First-principles data

scandium carbide ScC2 (C2/m) by RPA@r2SCAN (remark: doubtful: it includes the strain energy of another functional's geometry) -> energy of formation -0.31 eV/atom
magnesium zinc telluride Mg2ZnTe3 (Immm) by DFT (PBEsol) -> energy of formation -0.57 eV/atom
Cu2ZnGeTe4 (Ama2) by DFT (PBEsol) (remark: doubtful: it includes the strain energy of another functional's geometry) -> energy of formation -0.02 eV/atom
CoIr5Si3 (I-4m2) by PET-OMat-S (machine-learned potential) -> energy of formation -0.42 eV/atom
intermetallic Ca8Pd5AuZn2 (Fmm2), ordered Fmm2 structure with 50% unlike-atom pairs by r2SCAN+SOC (remark: doubtful: it includes the strain energy of another functional's geometry) -> energy of formation -0.61 eV/atom
lanthanum lead oxide La5Pb2O12 (C2/m) by r2SCAN meta-GGA -> energy of formation -2.73 eV/atom
intermetallic RuIrCu2Al2 (Fmm2) by optB88-vdW -> energy of formation -0.05 eV/atom
ZrVCN (P4mm) by DFT (PBEsol) -> energy of formation -1.01 eV/atom